At the HSE06+D3(BJ) level, intermetallic TiBi (P4/nmm) shows a theoretical band gap of 0.00 eV.

At the PBEsol level, a (001)-oriented intermetallic WIrCo2 surface (Cmcm) (8.3 Å film) shows a theoretical band gap of 0.00 eV.

According to PBEsol+DMFT, AsFLaRh (P4/nmm) has a theoretical band gap of 0.00 eV.

According to HSEsol, a (110)-oriented intermetallic SrCaPdGa surface (Amm2) (10.7 Å film) has a theoretical band gap of 0.00 eV.